Calculated properties

crystal & system & method & remark & result \\
\hline
amorphous In-Ga-Zn-O (In:Ga:Zn = 4:2:3) & In atom (bonded to 6 O; 2.90 Å from the defect) at interstitial H (charge -1; as a hydroxyl; nearest metals Ga at 2.4 Å, Zn at 2.6 Å, Zn at 2.8 Å, In at 2.9 Å and Ga at 3.0 Å) & r2SCAN meta-GGA & not checked against measurements; a learned potential made the glass; metals trap two of the electrons, and in HSE06 such forms are almost never as stable as charge +1; without the cell's charged background, about 0.2 eV higher per unit of positive charge; with the core hole its sign may differ & initial-state contribution to the In 1s binding energy shift from the average over In atoms in the defect-free film 0.07 eV; initial-state indium 1s core-electron binding energy minus that of the same atom without the defect 0.07 eV \\
InGaZnO4 (amorphous, quench rate = 270 K/ps) & In atom (bonded to 5 O and 1 H; to 6 O without the defect; 2.08 Å from the defect) at an O vacancy holding two H (charge 0; as two H on metals; the missing O was bonded to 2 In and 2 Zn; nearest metals Zn at 1.8 Å, Zn at 2.0 Å, In at 2.2 Å, Ga at 3.4 Å and Ga at 3.5 Å) & r2SCAN meta-GGA & not checked against measurements; a learned potential made the glass; includes a lasting rearrangement of the glass; with the core hole its sign may differ & initial-state contribution to the In 1s binding energy shift from the average over In atoms in the defect-free film -0.37 eV; initial-state indium 1s core-electron binding energy minus that of the same atom without the defect -0.12 eV \\
amorphous In-Ga-Zn oxide (In:Ga:Zn = 5:1:3) & In atom (with a share of the trapped electrons; neighbours O at 2.15, 2.26, 2.29, 2.38 and 2.65 Å; nearest metal In at 3.04 Å; 4.92 Å from the defect) at an O vacancy holding one H (charge -1; as H on metal; the missing O was bonded to 3 In and 1 Zn; nearest metals In at 1.7 Å, Zn at 2.1 Å, In at 2.5 Å, In at 2.6 Å and In at 3.4 Å) & r2SCAN meta-GGA & not checked against measurements; a learned potential made the glass; it may ionize in a larger cell; metals trap two of the electrons, and in HSE06 such forms are almost never as stable as charge +1; without the cell's charged background, about 0.2 eV higher per unit of positive charge; with the core hole its sign may differ & initial-state contribution to the In 1s binding energy shift from the average over In atoms in the defect-free film 0.50 eV; initial-state indium 1s core-electron binding energy minus that of the same atom without the defect 0.24 eV \\
amorphous indium-gallium oxide (2:1 In:Ga) & In atom (bonded to 5 O and 1 H; to 6 O without the defect; 1.96 Å from the defect) at an O vacancy holding two H (charge +2; as one H on metal and a hydroxyl; the missing O was bonded to 3 In and 1 Ga; nearest metals In at 2.1 Å, Ga at 2.1 Å, In at 2.4 Å, In at 2.6 Å and In at 3.3 Å) & r2SCAN meta-GGA & not checked against measurements; a learned potential made the glass; without the cell's charged background, about 0.2 eV higher per unit of positive charge; with the core hole its sign may differ & initial-state contribution to the In 1s binding energy shift from the average over In atoms in the defect-free film 0.63 eV; initial-state indium 1s core-electron binding energy minus that of the same atom without the defect 0.14 eV \\
amorphous In-Ga-Zn-O (In:Ga:Zn = 4:1:1) & In atom (bonded to 5 O; 2.87 Å from the defect) at an O vacancy (charge 0; the missing O was bonded to 3 In; nearest metals In at 1.5 Å, In at 1.9 Å, In at 2.9 Å, In at 3.5 Å and In at 3.7 Å) & r2SCAN meta-GGA & not checked against measurements; a learned potential made the glass; the structure isn't a minimum in HSE06; with the core hole its sign may differ & initial-state contribution to the In 1s binding energy shift from the average over In atoms in the defect-free film 0.23 eV; initial-state indium 1s core-electron binding energy minus that of the same atom without the defect 0.37 eV \\
amorphous In-Ga-Zn-O (In:Ga:Zn = 1:1:2) & In atom (bonded to 6 O; 3.24 Å from the defect) at an O vacancy holding one H (charge -1; as H on metal; the missing O was bonded to 1 Ga and 2 Zn; nearest metals Zn at 1.6 Å, Zn at 1.9 Å, Ga at 2.0 Å, Zn at 2.9 Å and Ga at 3.3 Å) & r2SCAN meta-GGA & not checked against measurements; a learned potential made the glass; it may ionize in a larger cell; metals trap two of the electrons, and in HSE06 such forms are almost never as stable as charge +1; without the cell's charged background, about 0.2 eV higher per unit of positive charge; with the core hole its sign may differ & initial-state contribution to the In 1s binding energy shift from the average over In atoms in the defect-free film -0.04 eV; initial-state indium 1s core-electron binding energy minus that of the same atom without the defect 0.02 eV \\
amorphous In-Ga oxide (In:Ga = 1:1) & In atom (bonded to 6 O; 3.98 Å from the defect) at an O vacancy holding one H (charge -1; as H on metal; the missing O was bonded to 4 In; nearest metals In at 2.1 Å, In at 2.3 Å, In at 2.3 Å, In at 2.6 Å and Ga at 3.1 Å) & r2SCAN meta-GGA & not checked against measurements; a learned potential made the glass; it may ionize in a larger cell; metals trap two of the electrons, and in HSE06 such forms are almost never as stable as charge +1; without the cell's charged background, about 0.2 eV higher per unit of positive charge; with the core hole its sign may differ & initial-state contribution to the In 1s binding energy shift from the average over In atoms in the defect-free film -0.08 eV; initial-state indium 1s core-electron binding energy minus that of the same atom without the defect -0.09 eV \\
amorphous In-Ga-Zn oxide (In:Ga:Zn = 3:1:2) & In atom (bonded to 5 O; to 6 O without the defect; 2.35 Å from the defect) at an O vacancy (charge 0; the missing O was bonded to 2 In and 1 Ga; nearest metals In at 1.7 Å, In at 2.3 Å, Ga at 2.4 Å, Ga at 3.1 Å and Zn at 3.5 Å) & r2SCAN meta-GGA & not checked against measurements; a learned potential made the glass; it may ionize in a larger cell; with the core hole its sign may differ & initial-state contribution to the In 1s binding energy shift from the average over In atoms in the defect-free film 0.36 eV; initial-state indium 1s core-electron binding energy minus that of the same atom without the defect 0.26 eV \\
amorphous In-Ga-Zn oxide (In:Ga:Zn = 3:1:1) & In atom (bonded to 5 O; to 6 O without the defect; 3.11 Å from the defect) at an O vacancy holding one H (charge +1; as H on metal; the missing O was bonded to 2 In and 2 Zn; nearest metals Zn at 1.8 Å, In at 2.2 Å, Zn at 2.6 Å, In at 3.1 Å and Ga at 3.1 Å) & r2SCAN meta-GGA & not checked against measurements; a learned potential made the glass; without the cell's charged background, about 0.2 eV higher per unit of positive charge; with the core hole its sign may differ & initial-state contribution to the In 1s binding energy shift from the average over In atoms in the defect-free film 0.23 eV; initial-state indium 1s core-electron binding energy minus that of the same atom without the defect 0.39 eV \\
amorphous indium-zinc oxide (1:2 In:Zn) & In atom (with a share of the trapped electrons; neighbours O at 2.18, 2.20, 2.26 and 2.36 Å; nearest metal Zn at 2.68 Å; 3.21 Å from the defect) at interstitial H (charge -1; as a hydroxyl; nearest metals Zn at 2.5 Å, Zn at 2.5 Å, Zn at 2.7 Å, In at 2.9 Å and Zn at 3.1 Å) & r2SCAN meta-GGA & not checked against measurements; a learned potential made the glass; it may ionize in a larger cell; metals trap two of the electrons, and in HSE06 such forms are almost never as stable as charge +1; includes a lasting rearrangement of the glass; without the cell's charged background, about 0.2 eV higher per unit of positive charge; with the core hole its sign may differ & initial-state contribution to the In 1s binding energy shift from the average over In atoms in the defect-free film 0.35 eV; initial-state indium 1s core-electron binding energy minus that of the same atom without the defect 0.16 eV \\
amorphous In-Ga-Zn-O (In:Ga:Zn = 2:1:1) & In atom (neighbours O at 2.10, 2.11, 2.16, 2.24, 2.24 and 2.42 Å; nearest metal Zn at 3.26 Å), defect-free, quenched sample 6 & r2SCAN meta-GGA & not checked against measurements; a learned potential made the glass & initial-state contribution to the In 1s binding energy shift from the average over In atoms in the defect-free film -0.37 eV \\
amorphous In-Ga-Zn-O (In:Ga:Zn = 1:2:1) & In atom (bonded to 6 O; 3.75 Å from the defect) at interstitial H (charge -1; as a hydroxyl; nearest metals Zn at 2.3 Å, Zn at 2.4 Å, Ga at 2.5 Å, In at 2.7 Å and In at 3.0 Å) & r2SCAN meta-GGA & not checked against measurements; a learned potential made the glass; metals trap two of the electrons, and in HSE06 such forms are almost never as stable as charge +1; without the cell's charged background, about 0.2 eV higher per unit of positive charge; with the core hole its sign may differ & initial-state contribution to the In 1s binding energy shift from the average over In atoms in the defect-free film -0.06 eV; initial-state indium 1s core-electron binding energy minus that of the same atom without the defect 0.00 eV \\
amorphous indium-gallium oxide (1:2 In:Ga) & In atom (with a share of the trapped electrons; neighbours O at 2.01, 2.10 and 2.22 Å; nearest metal Ga at 2.49 Å; 2.19 Å from the defect) at an O vacancy (charge 0; the missing O was bonded to 1 In and 2 Ga; nearest metals Ga at 1.6 Å, Ga at 1.8 Å, In at 2.2 Å, Ga at 3.2 Å and Ga at 3.5 Å) & r2SCAN meta-GGA & not checked against measurements; a learned potential made the glass; with the core hole its sign may differ & initial-state contribution to the In 1s binding energy shift from the average over In atoms in the defect-free film 0.09 eV; initial-state indium 1s core-electron binding energy minus that of the same atom without the defect 0.20 eV \\
amorphous In-Ga-Zn-O (In:Ga:Zn = 2:2:1) & In atom (bonded to 6 O; 2.86 Å from the defect) at interstitial H (charge -1; as a hydroxyl; nearest metals Ga at 2.3 Å, In at 2.6 Å, In at 2.7 Å, Ga at 2.7 Å and In at 2.9 Å) & r2SCAN meta-GGA & not checked against measurements; a learned potential made the glass; the structure isn't a minimum in HSE06; metals trap two of the electrons, and in HSE06 such forms are almost never as stable as charge +1; without the cell's charged background, about 0.2 eV higher per unit of positive charge; with the core hole its sign may differ & initial-state contribution to the In 1s binding energy shift from the average over In atoms in the defect-free film 0.19 eV; initial-state indium 1s core-electron binding energy minus that of the same atom without the defect 0.05 eV \\
am-In2O3 & In atom (bonded to 5 O; to 6 O without the defect; 2.07 Å from the defect) at an O vacancy (charge 0; the missing O was bonded to 4 In; nearest metals In at 1.6 Å, In at 2.1 Å, In at 2.1 Å and In at 2.7 Å) & r2SCAN meta-GGA & not checked against measurements; a learned potential made the glass; it may ionize in a larger cell; with the core hole its sign may differ & initial-state contribution to the In 1s binding energy shift from the average over In atoms in the defect-free film 0.42 eV; initial-state indium 1s core-electron binding energy minus that of the same atom without the defect 0.27 eV \\
amorphous indium-zinc oxide (1:1 In:Zn) & In atom (bonded to 5 O; 2.73 Å from the defect) at interstitial H (charge +1; as a hydroxyl; nearest metals In at 2.5 Å, In at 2.7 Å, In at 2.7 Å, Zn at 2.8 Å and Zn at 2.9 Å) & r2SCAN meta-GGA & not checked against measurements; a learned potential made the glass; includes a lasting rearrangement of the glass; without the cell's charged background, about 0.2 eV higher per unit of positive charge; with the core hole its sign may differ & initial-state contribution to the In 1s binding energy shift from the average over In atoms in the defect-free film 0.04 eV; initial-state indium 1s core-electron binding energy minus that of the same atom without the defect 0.22 eV \\